Relaxed structures from a DFT study of the ligand transfer F* + AlCl(CH3)2 → CH3* + AlFCl(CH3), which hands CH3 to a top Ca atom (originally bonded to 7 F) on CaF2(111)

They can include metastable forms and reference structures, such as a clean host or a free molecule. Learned potentials proposed many of the starting structures, and made any amorphous part.

A slab (AlC2Ca36ClF72H6), relaxed in r2SCAN+rVV10 with the first 24 atoms held:
118
Lattice="13.2681 0 0 6.634 11.4905 0 0 0 25" pbc="T T F"
F -0.001 0 6.001
F 6.634 0 6
F 3.317 1.915 6
F 9.951 1.915 6.002
F 6.633 3.83 6.001
F 13.267 3.83 6.002
F 3.317 5.744 6
F 9.951 5.745 6
F 6.634 7.66 6.001
F 13.268 7.66 6.001
F 9.951 9.575 6.001
F 16.585 9.576 6.002
Ca 2.211 -0.001 6.802
Ca 8.845 0 6.802
Ca 5.528 1.914 6.802
Ca 12.162 1.915 6.802
Ca 2.211 3.83 6.802
Ca 8.845 3.83 6.802
Ca 5.528 5.745 6.802
Ca 12.162 5.745 6.802
Ca 8.845 7.66 6.802
Ca 15.479 7.66 6.802
Ca 5.528 9.575 6.802
Ca 12.162 9.575 6.802
F 11.054 0 7.588
F 1.106 1.912 7.587
F 7.742 1.92 7.59
F 4.425 3.828 7.587
F 11.058 3.832 7.587
F 7.741 5.747 7.588
F 14.376 5.742 7.592
F 11.062 7.666 7.604
F 17.688 7.659 7.587
F 7.734 9.575 7.59
F 14.365 9.573 7.604
F 11.06 11.485 7.598
F 5.53 1.908 9.132
F 12.16 1.914 9.128
F 2.217 3.82 9.131
F 8.855 3.845 9.135
F 5.53 5.746 9.128
F 12.163 5.751 9.135
F 8.856 7.664 9.133
F 15.473 7.663 9.136
F 18.777 9.573 9.135
F 8.851 11.485 9.132
F 15.47 11.482 9.133
F 12.161 9.576 9.16
Ca 1.105 1.909 9.914
Ca 7.745 1.923 9.912
Ca 4.428 3.827 9.914
Ca 11.062 3.834 9.917
Ca 14.376 5.74 9.922
Ca 7.745 5.754 9.917
Ca 17.684 7.657 9.917
Ca 7.729 9.574 9.911
Ca 11.06 11.484 9.938
Ca 17.68 11.489 9.917
Ca 11.071 7.67 9.955
Ca 14.357 9.567 9.955
F 6.646 0.019 10.73
F 3.326 1.899 10.716
F 9.947 1.911 10.693
F 6.638 3.833 10.695
F 13.271 3.825 10.697
F 3.319 5.74 10.697
F 9.971 5.776 10.735
F 13.28 7.638 10.745
F 6.639 7.661 10.693
F 9.927 9.574 10.73
F 16.547 9.573 10.735
F 19.897 11.487 10.694
F 11.059 0.002 12.236
F 1.101 1.905 12.232
F 7.755 1.951 12.247
F 4.432 3.83 12.233
F 11.05 3.808 12.224
F 7.736 5.744 12.235
F 4.445 7.654 12.225
F 7.7 9.579 12.247
F 14.396 5.705 12.257
F 11.104 7.742 12.342
F 14.278 9.575 12.342
F 11.078 11.452 12.29
Ca 13.24 0.004 13.035
Ca 3.316 1.916 13.034
Ca 9.968 1.931 13.034
Ca 13.274 3.799 13.033
Ca 6.643 3.855 13.035
Ca 3.34 5.724 13.034
Ca 9.957 5.744 13.048
Ca 6.611 7.653 13.033
Ca 16.582 9.569 13.048
Ca 6.681 0.097 13.053
Ca 13.328 7.553 13.126
Ca 9.842 9.582 13.053
F 2.179 0.022 13.81
F 8.879 0.022 13.796
F 12.162 1.908 13.835
F 5.525 1.953 13.81
F 2.225 3.804 13.827
F 8.854 3.845 13.833
F 5.534 5.742 13.835
F 12.148 5.666 13.763
F 8.808 7.642 13.797
F 15.554 7.633 13.764
F 18.779 9.575 13.833
F 12.09 9.698 14.019
H 9.686 8.695 15.848
Al 12.086 9.707 15.823
H 14.167 11.272 15.849
H 6.044 0.733 15.986
H 9.611 10.459 15.991
Cl 13.169 7.819 16.057
C 10.186 9.571 16.276
C 13.157 11.281 16.274
H 10.067 9.473 17.36
H 13.299 11.338 17.358

A slab (AlC2Ca36ClF72H6), relaxed in r2SCAN+rVV10 with the first 24 atoms held:
118
Lattice="13.2681 0 0 6.634 11.4905 0 0 0 25" pbc="T T F"
F -0.001 0 6.001
F 6.634 0 6
F 3.317 1.915 6
F 9.951 1.915 6.002
F 6.633 3.83 6.001
F 13.267 3.83 6.002
F 3.317 5.744 6
F 9.951 5.745 6
F 6.634 7.66 6.001
F 13.268 7.66 6.001
F 9.951 9.575 6.001
F 16.585 9.576 6.002
Ca 2.211 -0.001 6.802
Ca 8.845 0 6.802
Ca 5.528 1.914 6.802
Ca 12.162 1.915 6.802
Ca 2.211 3.83 6.802
Ca 8.845 3.83 6.802
Ca 5.528 5.745 6.802
Ca 12.162 5.745 6.802
Ca 8.845 7.66 6.802
Ca 15.479 7.66 6.802
Ca 5.528 9.575 6.802
Ca 12.162 9.575 6.802
F 11.054 0 7.588
F 1.106 1.912 7.587
F 7.743 1.92 7.59
F 4.425 3.828 7.587
F 11.058 3.831 7.587
F 7.74 5.747 7.587
F 14.375 5.742 7.592
F 11.062 7.666 7.603
F 17.688 7.659 7.587
F 7.734 9.575 7.59
F 14.366 9.573 7.603
F 11.059 11.485 7.598
F 5.53 1.907 9.133
F 12.161 1.914 9.128
F 2.217 3.82 9.132
F 8.855 3.846 9.135
F 5.53 5.746 9.128
F 12.162 5.752 9.135
F 8.857 7.664 9.133
F 15.473 7.663 9.136
F 18.778 9.574 9.134
F 8.851 11.485 9.133
F 15.469 11.482 9.134
F 12.161 9.576 9.16
Ca 11.046 -0.001 9.917
Ca 1.105 1.908 9.914
Ca 7.745 1.923 9.911
Ca 4.428 3.827 9.914
Ca 11.062 3.834 9.917
Ca 14.376 5.74 9.923
Ca 7.745 5.754 9.917
Ca 17.684 7.657 9.917
Ca 7.729 9.574 9.911
Ca 11.06 11.484 9.938
Ca 11.071 7.67 9.955
Ca 14.358 9.567 9.955
F 6.646 0.018 10.73
F 3.326 1.899 10.716
F 9.946 1.911 10.692
F 6.638 3.833 10.694
F 13.27 3.826 10.697
F 3.319 5.74 10.698
F 9.971 5.776 10.734
F 13.28 7.638 10.745
F 6.638 7.662 10.693
F 9.928 9.574 10.731
F 16.549 9.573 10.733
F 19.897 11.488 10.694
F 11.058 0.002 12.235
F 1.1 1.906 12.232
F 7.755 1.95 12.246
F 4.432 3.83 12.232
F 11.049 3.807 12.225
F 7.736 5.744 12.234
F 4.444 7.654 12.225
F 7.701 9.579 12.247
F 14.397 5.707 12.258
F 11.103 7.741 12.341
F 14.282 9.574 12.339
F 11.079 11.451 12.292
Ca 13.241 0.004 13.034
Ca 3.315 1.917 13.034
Ca 9.967 1.931 13.034
Ca 13.274 3.799 13.033
Ca 6.643 3.856 13.033
Ca 3.339 5.725 13.034
Ca 9.957 5.744 13.047
Ca 6.611 7.653 13.033
Ca 16.582 9.569 13.047
Ca 6.684 0.096 13.053
Ca 13.328 7.553 13.126
Ca 9.842 9.582 13.053
F 2.179 0.023 13.809
F 8.877 0.022 13.798
F 12.162 1.908 13.835
F 5.525 1.955 13.809
F 2.225 3.805 13.827
F 8.852 3.845 13.833
F 5.534 5.743 13.835
F 12.147 5.665 13.761
F 8.808 7.641 13.796
F 15.554 7.635 13.768
F 18.78 9.575 13.832
F 12.101 9.69 14.015
H 9.687 8.699 15.834
Al 12.091 9.697 15.819
H 6.125 0.714 15.901
H 14.215 11.194 15.935
H 9.618 10.464 15.976
Cl 13.155 7.8 16.059
C 10.189 9.573 16.264
C 13.176 11.261 16.275
H 10.064 9.475 17.347
H 13.226 11.375 17.362

A slab (CCa36F71H3), relaxed in r2SCAN+rVV10 with the first 24 atoms held:
111
Lattice="13.2681 0 0 6.634 11.4905 0 0 0 25" pbc="T T F"
F -0.001 0 6.001
F 6.634 0 6
F 3.317 1.915 6
F 9.951 1.915 6.002
F 6.633 3.83 6.001
F 13.267 3.83 6.002
F 3.317 5.744 6
F 9.951 5.745 6
F 6.634 7.66 6.001
F 13.268 7.66 6.001
F 9.951 9.575 6.001
F 16.585 9.576 6.002
Ca 2.211 -0.001 6.802
Ca 8.845 0 6.802
Ca 5.528 1.914 6.802
Ca 12.162 1.915 6.802
Ca 2.211 3.83 6.802
Ca 8.845 3.83 6.802
Ca 5.528 5.745 6.802
Ca 12.162 5.745 6.802
Ca 8.845 7.66 6.802
Ca 15.479 7.66 6.802
Ca 5.528 9.575 6.802
Ca 12.162 9.575 6.802
F 4.429 0.011 7.58
F 1.109 1.912 7.589
F 7.743 1.917 7.591
F 4.422 3.834 7.591
F 11.063 3.817 7.582
F 14.368 5.745 7.582
F 7.747 5.758 7.603
F 11.039 7.663 7.615
F 17.675 7.659 7.582
F 7.751 9.561 7.615
F 14.369 9.577 7.589
F 17.694 11.485 7.583
F 12.188 1.872 9.141
F 5.554 1.959 9.139
F 8.846 3.837 9.129
F 15.474 3.836 9.121
F 5.534 5.749 9.129
F 12.144 5.753 9.129
F 15.429 7.66 9.141
F 5.544 9.562 9.129
F 12.153 9.568 9.132
F 8.844 11.479 9.132
F 15.486 11.489 9.121
F 8.847 7.663 9.179
Ca 4.446 0.041 9.892
Ca 1.139 1.904 9.939
Ca 7.744 1.906 9.942
Ca 4.413 3.829 9.943
Ca 11.078 3.789 9.881
Ca 14.353 5.733 9.906
Ca 7.751 5.765 9.918
Ca 17.644 7.658 9.881
Ca 14.347 9.599 9.939
Ca 17.691 11.466 9.906
Ca 11.023 7.692 9.975
Ca 7.784 9.562 9.975
F 6.658 0.01 10.701
F 3.313 1.941 10.701
F 9.957 1.9 10.685
F 13.266 3.829 10.677
F 9.973 5.695 10.703
F 16.569 5.743 10.686
F 6.579 7.654 10.702
F 16.584 9.573 10.677
F 6.688 3.924 10.76
F 13.179 7.633 10.767
F 9.987 9.638 10.752
F 6.655 11.399 10.767
F 4.501 0.136 12.131
F 14.337 1.927 12.226
F 11.106 3.734 12.212
F 14.385 5.694 12.235
F 17.582 7.655 12.212
F 14.401 9.551 12.227
F 17.64 11.474 12.235
F 7.76 1.936 12.253
F 4.431 3.858 12.254
F 7.874 5.978 12.442
F 10.766 7.654 12.458
F 7.881 9.319 12.458
Ca 13.198 0.009 13.044
Ca 9.923 1.86 13.035
Ca 13.319 3.76 13.032
Ca 6.677 3.906 13.042
Ca 10.088 5.562 12.954
Ca 16.551 5.693 13.035
Ca 13.31 7.605 13.044
Ca 6.407 7.687 12.954
Ca 16.498 9.584 13.032
Ca 6.529 0.062 13.238
Ca 3.424 1.853 13.241
Ca 10.148 9.917 13.165
F 2.019 0.048 13.698
F 12.3 9.434 13.7
F 5.664 2.148 13.84
F 8.897 3.834 13.824
F 12.192 5.678 13.806
F 5.506 5.792 13.824
F 18.723 9.568 13.806
F 12.129 1.884 13.86
F 2.222 3.803 13.882
F 15.468 7.617 13.86
F 15.451 11.486 13.882
C 11.049 11.48 15.139
H 3.916 0.849 15.628
H 10.551 10.616 15.628
H 12.044 11.477 15.626

A slab (AlC2Ca36ClF72H6), relaxed in r2SCAN+rVV10 with the first 24 atoms held:
118
Lattice="13.2681 0 0 6.634 11.4905 0 0 0 25" pbc="T T F"
F -0.001 0 6.001
F 6.634 0 6
F 3.317 1.915 6
F 9.951 1.915 6.002
F 6.633 3.83 6.001
F 13.267 3.83 6.002
F 3.317 5.744 6
F 9.951 5.745 6
F 6.634 7.66 6.001
F 13.268 7.66 6.001
F 9.951 9.575 6.001
F 16.585 9.576 6.002
Ca 2.211 -0.001 6.802
Ca 8.845 0 6.802
Ca 5.528 1.914 6.802
Ca 12.162 1.915 6.802
Ca 2.211 3.83 6.802
Ca 8.845 3.83 6.802
Ca 5.528 5.745 6.802
Ca 12.162 5.745 6.802
Ca 8.845 7.66 6.802
Ca 15.479 7.66 6.802
Ca 5.528 9.575 6.802
Ca 12.162 9.575 6.802
F 11.054 0 7.589
F 1.106 1.912 7.587
F 7.742 1.92 7.589
F 4.425 3.828 7.587
F 11.058 3.832 7.587
F 7.74 5.747 7.588
F 14.375 5.742 7.591
F 11.061 7.666 7.604
F 17.688 7.659 7.588
F 7.734 9.575 7.59
F 14.365 9.573 7.603
F 11.059 11.485 7.598
F 5.53 1.907 9.132
F 12.16 1.914 9.129
F 2.217 3.819 9.132
F 8.855 3.846 9.134
F 5.53 5.746 9.129
F 12.162 5.752 9.136
F 8.856 7.665 9.134
F 15.473 7.663 9.136
F 18.778 9.574 9.135
F 8.85 11.485 9.132
F 15.47 11.482 9.133
F 12.161 9.576 9.16
Ca 1.105 1.909 9.914
Ca 7.746 1.924 9.91
Ca 4.428 3.826 9.914
Ca 11.062 3.834 9.917
Ca 14.377 5.74 9.922
Ca 7.745 5.754 9.918
Ca 17.683 7.658 9.918
Ca 7.729 9.574 9.912
Ca 11.06 11.484 9.938
Ca 17.679 11.489 9.918
Ca 11.07 7.67 9.955
Ca 14.358 9.567 9.954
F 6.646 0.02 10.727
F 3.326 1.898 10.716
F 9.947 1.911 10.692
F 6.638 3.833 10.694
F 13.27 3.826 10.697
F 3.32 5.74 10.696
F 9.97 5.776 10.735
F 13.28 7.638 10.742
F 6.638 7.662 10.694
F 9.928 9.575 10.731
F 16.548 9.573 10.738
F 19.897 11.488 10.695
F 11.058 0 12.237
F 14.367 1.907 12.232
F 7.756 1.952 12.245
F 4.433 3.828 12.233
F 11.049 3.808 12.225
F 7.737 5.745 12.236
F 4.442 7.655 12.228
F 7.701 9.579 12.247
F 14.398 5.705 12.255
F 11.103 7.74 12.34
F 14.281 9.576 12.337
F 11.08 11.45 12.292
Ca 13.24 0.004 13.035
Ca 6.684 0.098 13.049
Ca 3.316 1.916 13.034
Ca 9.969 1.932 13.033
Ca 13.274 3.8 13.033
Ca 6.644 3.856 13.034
Ca 3.34 5.723 13.033
Ca 9.958 5.745 13.049
Ca 6.61 7.653 13.034
Ca 13.329 7.554 13.121
Ca 9.843 9.582 13.055
Ca 16.581 9.569 13.052
F 2.177 0.024 13.808
F 8.879 0.025 13.796
F 12.162 1.909 13.834
F 5.525 1.954 13.809
F 2.225 3.804 13.827
F 8.854 3.845 13.834
F 5.534 5.742 13.835
F 12.149 5.667 13.764
F 8.807 7.641 13.799
F 15.552 7.63 13.764
F 18.779 9.575 13.834
F 12.102 9.69 14.009
H 9.701 8.683 15.843
Al 12.101 9.701 15.813
H 14.184 11.257 15.848
H 6.07 0.733 15.963
Cl 13.186 7.816 16.05
H 9.627 10.45 15.964
C 10.201 9.565 16.262
C 13.17 11.278 16.262
H 10.077 9.481 17.346
H 13.301 11.341 17.347

A slab (AlC2Ca36ClF72H6), relaxed in r2SCAN+rVV10 with the first 24 atoms held:
118
Lattice="13.2681 0 0 6.634 11.4905 0 0 0 25" pbc="T T F"
F -0.001 0 6.001
F 6.634 0 6
F 3.317 1.915 6
F 9.951 1.915 6.002
F 6.633 3.83 6.001
F 13.267 3.83 6.002
F 3.317 5.744 6
F 9.951 5.745 6
F 6.634 7.66 6.001
F 13.268 7.66 6.001
F 9.951 9.575 6.001
F 16.585 9.576 6.002
Ca 2.211 -0.001 6.802
Ca 8.845 0 6.802
Ca 5.528 1.914 6.802
Ca 12.162 1.915 6.802
Ca 2.211 3.83 6.802
Ca 8.845 3.83 6.802
Ca 5.528 5.745 6.802
Ca 12.162 5.745 6.802
Ca 8.845 7.66 6.802
Ca 15.479 7.66 6.802
Ca 5.528 9.575 6.802
Ca 12.162 9.575 6.802
F 11.054 0 7.588
F 1.106 1.912 7.587
F 7.742 1.92 7.59
F 4.425 3.828 7.587
F 11.058 3.832 7.588
F 7.741 5.748 7.588
F 14.375 5.742 7.591
F 11.062 7.666 7.603
F 17.688 7.659 7.587
F 7.733 9.575 7.59
F 14.365 9.574 7.604
F 11.059 11.485 7.598
F 5.53 1.908 9.132
F 12.16 1.914 9.128
F 2.218 3.819 9.131
F 8.855 3.846 9.134
F 5.53 5.746 9.128
F 12.163 5.752 9.136
F 8.857 7.665 9.134
F 15.473 7.663 9.135
F 18.777 9.574 9.135
F 8.85 11.485 9.132
F 15.47 11.482 9.133
F 12.161 9.576 9.16
Ca 1.105 1.909 9.914
Ca 7.745 1.924 9.911
Ca 4.428 3.827 9.914
Ca 11.062 3.835 9.917
Ca 14.377 5.74 9.922
Ca 7.746 5.754 9.918
Ca 17.684 7.657 9.917
Ca 7.729 9.574 9.911
Ca 11.06 11.484 9.938
Ca 17.679 11.489 9.917
Ca 11.071 7.67 9.955
Ca 14.357 9.567 9.954
F 6.646 0.019 10.73
F 3.326 1.899 10.715
F 9.947 1.911 10.692
F 6.639 3.833 10.695
F 13.271 3.826 10.696
F 3.32 5.74 10.697
F 9.971 5.777 10.736
F 13.281 7.638 10.744
F 6.639 7.662 10.693
F 9.928 9.574 10.731
F 16.547 9.573 10.735
F 19.896 11.488 10.694
F 11.058 0.002 12.235
F 1.1 1.907 12.232
F 7.755 1.951 12.246
F 4.433 3.829 12.232
F 11.05 3.809 12.225
F 7.737 5.745 12.236
F 4.445 7.654 12.225
F 7.7 9.579 12.247
F 14.396 5.705 12.256
F 11.105 7.742 12.341
F 14.279 9.575 12.341
F 11.078 11.453 12.29
Ca 13.239 0.004 13.034
Ca 3.316 1.917 13.034
Ca 9.968 1.932 13.033
Ca 13.274 3.799 13.033
Ca 6.644 3.856 13.034
Ca 3.34 5.724 13.033
Ca 6.611 7.654 13.034
Ca 16.581 9.569 13.049
Ca 6.682 0.098 13.051
Ca 9.959 5.746 13.05
Ca 13.329 7.553 13.123
Ca 9.842 9.583 13.055
F 2.177 0.024 13.809
F 8.879 0.023 13.797
F 12.161 1.908 13.835
F 5.525 1.954 13.81
F 2.226 3.805 13.827
F 8.854 3.845 13.833
F 5.534 5.742 13.835
F 12.148 5.666 13.766
F 8.81 7.644 13.799
F 15.554 7.633 13.762
F 18.779 9.576 13.833
F 12.092 9.696 14.016
Al 12.091 9.701 15.819
H 14.171 11.266 15.844
H 9.718 8.641 15.902
H 9.597 10.409 15.922
H 6.05 0.729 15.982
Cl 13.18 7.816 16.049
C 10.193 9.557 16.271
C 13.161 11.276 16.27
H 10.068 9.537 17.358
H 13.304 11.333 17.354

A slab (AlC2Ca36ClF72H6), relaxed in r2SCAN+rVV10 with the first 24 atoms held:
118
Lattice="13.2681 0 0 6.634 11.4905 0 0 0 25" pbc="T T F"
F -0.001 0 6.001
F 6.634 0 6
F 3.317 1.915 6
F 9.951 1.915 6.002
F 6.633 3.83 6.001
F 13.267 3.83 6.002
F 3.317 5.744 6
F 9.951 5.745 6
F 6.634 7.66 6.001
F 13.268 7.66 6.001
F 9.951 9.575 6.001
F 16.585 9.576 6.002
Ca 2.211 -0.001 6.802
Ca 8.845 0 6.802
Ca 5.528 1.914 6.802
Ca 12.162 1.915 6.802
Ca 2.211 3.83 6.802
Ca 8.845 3.83 6.802
Ca 5.528 5.745 6.802
Ca 12.162 5.745 6.802
Ca 8.845 7.66 6.802
Ca 15.479 7.66 6.802
Ca 5.528 9.575 6.802
Ca 12.162 9.575 6.802
F 11.054 -0.001 7.589
F 1.106 1.913 7.588
F 7.742 1.919 7.591
F 4.425 3.826 7.588
F 11.058 3.834 7.588
F 7.74 5.747 7.588
F 14.377 5.74 7.59
F 11.061 7.665 7.597
F 17.687 7.66 7.59
F 7.731 9.575 7.587
F 14.367 9.575 7.603
F 11.062 11.485 7.599
F 5.531 1.909 9.135
F 12.16 1.914 9.128
F 2.223 3.815 9.134
F 8.854 3.844 9.133
F 5.525 5.746 9.129
F 12.166 5.751 9.133
F 8.851 7.664 9.129
F 15.473 7.663 9.136
F 18.769 9.574 9.139
F 8.854 11.487 9.129
F 15.473 11.487 9.136
F 12.164 9.575 9.157
Ca 1.11 1.905 9.92
Ca 7.746 1.926 9.917
Ca 4.43 3.823 9.921
Ca 11.064 3.837 9.917
Ca 14.381 5.733 9.915
Ca 7.742 5.754 9.92
Ca 11.065 7.663 9.934
Ca 17.678 7.661 9.929
Ca 7.719 9.575 9.902
Ca 11.068 11.486 9.939
Ca 17.679 11.489 9.926
Ca 14.362 9.576 9.95
F 0 0.001 10.689
F 6.651 0.02 10.736
F 3.334 1.886 10.733
F 9.955 1.925 10.697
F 6.638 3.843 10.697
F 13.273 3.818 10.694
F 3.321 5.736 10.701
F 9.964 5.771 10.727
F 13.283 7.64 10.73
F 6.629 7.658 10.693
F 9.925 9.577 10.705
F 16.535 9.575 10.759
F 11.074 0.001 12.234
F 1.112 1.905 12.243
F 7.746 1.963 12.24
F 4.435 3.815 12.243
F 11.071 3.848 12.237
F 14.383 5.701 12.238
F 7.744 5.759 12.246
F 4.43 7.659 12.243
F 7.685 9.572 12.227
F 11.093 7.716 12.291
F 14.249 9.574 12.34
F 11.104 11.426 12.306
Ca 13.237 0.002 13.034
Ca 9.979 1.951 13.023
Ca 13.284 3.804 13.035
Ca 6.649 3.856 13.038
Ca 3.338 5.715 13.031
Ca 6.603 7.658 13.039
Ca 9.835 9.574 12.998
Ca 6.7 0.083 13.077
Ca 3.329 1.897 13.063
Ca 9.961 5.762 13.059
Ca 13.321 7.576 13.062
Ca 16.556 9.576 13.098
F 8.899 0.076 13.723
F 5.551 1.943 13.823
F 12.168 1.921 13.827
F 2.227 3.804 13.831
F 8.863 3.858 13.827
F 5.532 5.741 13.831
F 12.183 5.716 13.815
F 15.511 7.594 13.754
F 8.816 7.673 13.812
F 18.776 9.575 13.843
F 8.811 11.477 13.799
F 11.964 9.544 14.081
H 4.99 0.645 15.918
Al 12.057 9.583 15.895
Cl 14.238 9.735 15.925
H 11.894 6.991 15.992
H 10.108 11.254 16.104
H 10.306 7.733 16.171
C 11.364 7.838 16.439
C 11.168 11.254 16.382
H 11.424 7.704 17.523
H 11.205 11.421 17.463

A slab (CCa36F71H3), relaxed in r2SCAN+rVV10 with the first 24 atoms held:
111
Lattice="13.2681 0 0 6.634 11.4905 0 0 0 25" pbc="T T F"
F -0.001 0 6.001
F 6.634 0 6
F 3.317 1.915 6
F 9.951 1.915 6.002
F 6.633 3.83 6.001
F 13.267 3.83 6.002
F 3.317 5.744 6
F 9.951 5.745 6
F 6.634 7.66 6.001
F 13.268 7.66 6.001
F 9.951 9.575 6.001
F 16.585 9.576 6.002
Ca 2.211 -0.001 6.802
Ca 8.845 0 6.802
Ca 5.528 1.914 6.802
Ca 12.162 1.915 6.802
Ca 2.211 3.83 6.802
Ca 8.845 3.83 6.802
Ca 5.528 5.745 6.802
Ca 12.162 5.745 6.802
Ca 8.845 7.66 6.802
Ca 15.479 7.66 6.802
Ca 5.528 9.575 6.802
Ca 12.162 9.575 6.802
F 4.424 0.001 7.592
F 11.056 0 7.592
F 1.106 1.915 7.591
F 7.739 1.914 7.59
F 4.423 3.829 7.591
F 11.057 3.829 7.592
F 7.74 5.746 7.592
F 14.374 5.745 7.591
F 11.056 7.66 7.592
F 17.688 7.66 7.591
F 7.74 9.574 7.592
F 14.374 9.575 7.591
F 2.21 -0.001 9.134
F 8.845 -0.001 9.134
F 5.53 1.918 9.135
F 12.164 1.911 9.136
F 2.211 3.83 9.134
F 8.844 3.83 9.134
F 5.528 5.745 9.134
F 12.162 5.746 9.134
F 8.845 7.66 9.137
F 15.474 7.66 9.134
F 5.528 9.575 9.134
F 12.161 9.575 9.134
Ca 4.424 0.002 9.923
Ca 1.107 1.913 9.924
Ca 7.74 1.915 9.923
Ca 4.423 3.831 9.923
Ca 11.057 3.828 9.924
Ca 7.741 5.747 9.925
Ca 14.371 5.745 9.924
Ca 11.053 7.66 9.926
Ca 17.688 7.66 9.923
Ca 7.741 9.572 9.925
Ca 14.371 9.575 9.924
Ca 17.691 11.488 9.924
F 6.635 0.001 10.71
F 3.317 1.916 10.711
F 9.95 1.913 10.711
F 6.638 3.837 10.718
F 13.268 3.829 10.711
F 3.316 5.744 10.711
F 9.954 5.739 10.71
F 6.626 7.659 10.711
F 13.258 7.66 10.719
F 9.954 9.58 10.711
F 16.583 9.575 10.711
F 6.639 11.481 10.719
F 4.426 0.007 12.255
F 1.107 1.913 12.254
F 7.74 1.916 12.254
F 4.423 3.831 12.254
F 11.06 3.822 12.255
F 14.372 5.744 12.252
F 7.753 5.769 12.263
F 11.026 7.659 12.263
F 17.682 7.66 12.256
F 7.754 9.548 12.263
F 14.372 9.575 12.254
F 17.69 11.488 12.253
Ca 6.635 0.004 13.047
Ca 3.319 1.918 13.043
Ca 9.952 1.909 13.045
Ca 6.637 3.835 13.047
Ca 13.271 3.826 13.045
Ca 9.958 5.73 13.047
Ca 16.58 5.745 13.045
Ca 6.619 7.659 13.049
Ca 13.262 7.66 13.047
Ca 9.957 9.586 13.049
Ca 16.58 9.575 13.045
Ca 6.636 11.485 13.047
F 2.21 0.004 13.837
F 8.845 0 13.843
F 5.532 1.919 13.842
F 12.165 1.909 13.842
F 2.211 3.83 13.841
F 8.844 3.824 13.836
F 5.524 5.742 13.837
F 12.167 5.741 13.836
F 15.472 7.66 13.842
F 12.166 9.576 13.837
F 18.792 9.578 13.838
C 8.845 7.66 14.59
H 8.36 6.796 15.084
H 9.84 7.67 15.076
H 8.341 8.515 15.081

A slab (AlC2Ca36ClF72H6), relaxed in r2SCAN+rVV10 with the first 24 atoms held:
118
Lattice="13.2681 0 0 6.634 11.4905 0 0 0 25" pbc="T T F"
F -0.001 0 6.001
F 6.634 0 6
F 3.317 1.915 6
F 9.951 1.915 6.002
F 6.633 3.83 6.001
F 13.267 3.83 6.002
F 3.317 5.744 6
F 9.951 5.745 6
F 6.634 7.66 6.001
F 13.268 7.66 6.001
F 9.951 9.575 6.001
F 16.585 9.576 6.002
Ca 2.211 -0.001 6.802
Ca 8.845 0 6.802
Ca 5.528 1.914 6.802
Ca 12.162 1.915 6.802
Ca 2.211 3.83 6.802
Ca 8.845 3.83 6.802
Ca 5.528 5.745 6.802
Ca 12.162 5.745 6.802
Ca 8.845 7.66 6.802
Ca 15.479 7.66 6.802
Ca 5.528 9.575 6.802
Ca 12.162 9.575 6.802
F 4.42 0 7.587
F 1.108 1.918 7.592
F 7.74 1.913 7.588
F 4.425 3.831 7.587
F 11.058 3.829 7.587
F 7.743 5.74 7.59
F 14.374 5.748 7.587
F 4.425 7.665 7.598
F 11.054 7.66 7.588
F 7.732 9.576 7.604
F 14.367 9.575 7.59
F 17.696 11.484 7.604
F 5.53 1.914 9.128
F 12.163 1.908 9.136
F 2.218 3.84 9.132
F 8.855 3.814 9.135
F 12.159 5.746 9.128
F 5.53 5.752 9.133
F 8.836 7.667 9.134
F 15.484 7.665 9.132
F 12.143 9.576 9.134
F 8.84 11.487 9.135
F 15.49 11.486 9.133
F 5.527 9.573 9.16
Ca 4.416 0.002 9.917
Ca 1.109 1.92 9.922
Ca 7.746 1.906 9.919
Ca 4.428 3.832 9.914
Ca 11.062 3.825 9.917
Ca 7.745 5.736 9.912
Ca 14.373 5.751 9.914
Ca 4.426 7.666 9.938
Ca 11.045 7.661 9.918
Ca 14.363 9.576 9.911
Ca 7.724 9.582 9.955
Ca 17.705 11.48 9.954
F 0.013 0.021 10.742
F 3.319 1.919 10.697
F 9.971 1.884 10.736
F 6.639 3.827 10.695
F 13.27 3.835 10.696
F 9.947 5.748 10.693
F 3.326 5.762 10.716
F 6.646 7.64 10.73
F 13.262 7.662 10.694
F 9.913 9.577 10.736
F 16.561 9.575 10.729
F 13.273 11.489 10.693
F 4.445 0.005 12.226
F 7.737 1.916 12.237
F 4.432 3.829 12.232
F 11.05 3.852 12.226
F 7.756 5.709 12.247
F 14.368 5.754 12.232
F 11.057 7.659 12.236
F 14.334 9.571 12.246
F 1.129 1.955 12.255
F 4.445 7.699 12.291
F 7.646 9.575 12.341
F 17.736 11.41 12.337
Ca 6.61 0.006 13.034
Ca 3.34 1.936 13.033
Ca 6.644 3.803 13.035
Ca 13.275 3.861 13.032
Ca 3.315 5.743 13.034
Ca 9.968 5.728 13.034
Ca 13.239 7.656 13.034
Ca 13.328 0.107 13.121
Ca 9.96 1.914 13.052
Ca 6.682 7.562 13.053
Ca 9.946 9.583 13.05
Ca 16.475 9.569 13.05
F 2.285 0.027 13.765
F 8.808 0.017 13.796
F 5.533 1.917 13.836
F 12.15 1.994 13.762
F 8.855 3.815 13.834
F 2.225 3.855 13.826
F 5.524 5.705 13.809
F 12.162 5.752 13.835
F 8.879 7.637 13.798
F 15.445 7.637 13.808
F 12.144 9.575 13.834
F 18.727 9.462 14.01
H 7.535 7.897 15.846
Al 18.719 9.456 15.813
H 16.231 8.731 15.918
H 16.335 10.499 15.879
H 6.049 6.938 15.975
Cl 19.804 11.342 16.047
C 6.523 7.883 16.266
C 16.818 9.592 16.259
H 16.69 9.624 17.346
H 6.66 7.825 17.351
